1. IrLa₅S₄ [I4/mmm, #139]: DFT (r2SCAN) spin polarisation of the current, negative for the minority spin 0.00 %, lowest plasma frequency of any direction 2.35 eV, highest plasma frequency of any direction 3.44 eV, resistivity times mean free path 21.6 10⁻¹⁶ Ω m², resistivity times mean free path, along the best axis 18.4 10⁻¹⁶ Ω m², resistivity times mean free path, along the worst axis 33.0 10⁻¹⁶ Ω m²
2. Bi4GaTe7 [P-3m1]: r2SCAN+rVV10 spin polarisation of the current, negative for the minority spin 0.00 %, root-mean-square Fermi velocity 1.94 10⁵ m/s, lowest plasma frequency of any direction 0.95 eV, resistivity times mean free path 76.7 10⁻¹⁶ Ω m², resistivity times mean free path, along the best axis 68.1 10⁻¹⁶ Ω m², resistivity times mean free path, along the worst axis 102.4 10⁻¹⁶ Ω m²
3. Cu₄Ni₃ [I4/mmm, #139]: DFT (r2SCAN) spin polarisation of the current, negative for the minority spin 37 %, lowest plasma frequency of any direction 5.76 eV, highest plasma frequency of any direction 6.24 eV, resistivity times mean free path 7.8 10⁻¹⁶ Ω m², resistivity times mean free path, along the best axis 7.0 10⁻¹⁶ Ω m², resistivity times mean free path, along the worst axis 10.1 10⁻¹⁶ Ω m²
4. SnPb₄Tl₄ [I4/mmm, #139]: r2SCAN+rVV10 spin polarisation of the current, negative for the minority spin 0.00 %, root-mean-square Fermi velocity 10.15 10⁵ m/s, lowest plasma frequency of any direction 5.74 eV, resistivity times mean free path 15.6 10⁻¹⁶ Ω m², resistivity times mean free path, along the best axis 14.6 10⁻¹⁶ Ω m², resistivity times mean free path, along the worst axis 16.1 10⁻¹⁶ Ω m²
5. Bi₆Al₂Ca₅ [Pbam, #55]: DFT (r2SCAN) spin polarisation of the current, negative for the minority spin 0.00 %, lowest plasma frequency of any direction 0.83 eV, highest plasma frequency of any direction 2.05 eV, resistivity times mean free path 81.6 10⁻¹⁶ Ω m², resistivity times mean free path, along the best axis 60.9 10⁻¹⁶ Ω m², resistivity times mean free path, along the worst axis 256.2 10⁻¹⁶ Ω m²
6. InCd₃Au₂ [Pmc2₁, #26]: DFT (r2SCAN) spin polarisation of the current, negative for the minority spin 0.00 %, lowest plasma frequency of any direction 4.92 eV, highest plasma frequency of any direction 6.05 eV, resistivity times mean free path 16.4 10⁻¹⁶ Ω m², resistivity times mean free path, along the best axis 14.3 10⁻¹⁶ Ω m², resistivity times mean free path, along the worst axis 18.9 10⁻¹⁶ Ω m²
7. Y₃C₂ [P3̄m1, #164]: DFT (r2SCAN) spin polarisation of the current, negative for the minority spin 0.00 %, lowest plasma frequency of any direction 1.05 eV, highest plasma frequency of any direction 2.53 eV, resistivity times mean free path 32.6 10⁻¹⁶ Ω m², resistivity times mean free path, along the best axis 23.7 10⁻¹⁶ Ω m², resistivity times mean free path, along the worst axis 129.1 10⁻¹⁶ Ω m²
8. Pt₃Li₂Ge [R3̄m, #166]: DFT (r2SCAN) spin polarisation of the current, negative for the minority spin 0.00 %, lowest plasma frequency of any direction 4.10 eV, highest plasma frequency of any direction 4.17 eV, resistivity times mean free path 19.7 10⁻¹⁶ Ω m², resistivity times mean free path, along the best axis 19.4 10⁻¹⁶ Ω m², resistivity times mean free path, along the worst axis 20.2 10⁻¹⁶ Ω m²
9. yttrium platinum borocarbide [I4/mmm, #139]: DFT (r2SCAN) spin polarisation of the current, negative for the minority spin 0.00 %, lowest plasma frequency of any direction 4.98 eV, highest plasma frequency of any direction 5.16 eV, resistivity times mean free path 12.7 10⁻¹⁶ Ω m², resistivity times mean free path, along the best axis 12.7 10⁻¹⁶ Ω m², resistivity times mean free path, along the worst axis 12.8 10⁻¹⁶ Ω m²
10. YRu2Al10 [Cmcm]: DFT (r2SCAN) spin polarisation of the current, negative for the minority spin 0.00 %, lowest plasma frequency of any direction 2.00 eV, highest plasma frequency of any direction 2.25 eV, resistivity times mean free path 39.8 10⁻¹⁶ Ω m², resistivity times mean free path, along the best axis 36.9 10⁻¹⁶ Ω m², resistivity times mean free path, along the worst axis 46.1 10⁻¹⁶ Ω m²
11. HfTe5 [Cmcm]: DFT (r2SCAN) spin polarisation of the current, negative for the minority spin 0.00 %, lowest plasma frequency of any direction 0.18 eV, highest plasma frequency of any direction 1.24 eV, resistivity times mean free path 262.7 10⁻¹⁶ Ω m², resistivity times mean free path, along the best axis 151.8 10⁻¹⁶ Ω m², root-mean-square Fermi velocity 4.40 10⁵ m/s
12. Zr₄ZnN₃ [P6₃/mmc, #194]: DFT (r2SCAN) spin polarisation of the current, negative for the minority spin 0.00 %, lowest plasma frequency of any direction 2.84 eV, highest plasma frequency of any direction 3.36 eV, resistivity times mean free path 18.1 10⁻¹⁶ Ω m², resistivity times mean free path, along the best axis 16.2 10⁻¹⁶ Ω m², resistivity times mean free path, along the worst axis 23.8 10⁻¹⁶ Ω m²
13. Al₂Au₃Cu₄ [P1̄, #2]: DFT (r2SCAN) spin polarisation of the current, negative for the minority spin 0.00 %, lowest plasma frequency of any direction 6.27 eV, highest plasma frequency of any direction 7.46 eV, resistivity times mean free path 10.3 10⁻¹⁶ Ω m², resistivity times mean free path, along the best axis 9.0 10⁻¹⁶ Ω m², resistivity times mean free path, along the worst axis 12.2 10⁻¹⁶ Ω m²
14. Bi₂Sn₅In₂ [C2/m, #12]: r2SCAN+rVV10 spin polarisation of the current, negative for the minority spin 0.00 %, root-mean-square Fermi velocity 10.13 10⁵ m/s, lowest plasma frequency of any direction 5.28 eV, resistivity times mean free path 12.7 10⁻¹⁶ Ω m², resistivity times mean free path, along the best axis 10.1 10⁻¹⁶ Ω m², resistivity times mean free path, along the worst axis 17.7 10⁻¹⁶ Ω m²